DFT results

Q: What does DFT (r2SCAN) give for a Zn atom (with a share of the trapped electrons; neighbours O at 1.99, 1.99 and 2.19 Å; nearest metal In at 2.55 Å; 1.61 Å from the defect) at an O vacancy holding one H (charge -1; as H on metal; the missing O was bonded to 3 In and 1 Zn; nearest metals Zn at 1.6 Å, In at 1.9 Å, In at 2.4 Å, In at 2.4 Å and Ga at 3.5 Å) in amorphous InGaZnO₄ (remark: such values missed their lab check; a learned potential made the glass; metals trap two of the electrons, and in HSE06 such forms are almost never as stable as charge +1)?
A: The ⁶⁷Zn quadrupolar coupling constant C_Q is 27.2 MHz and the electric-field-gradient (EFG) asymmetry η is 0.38.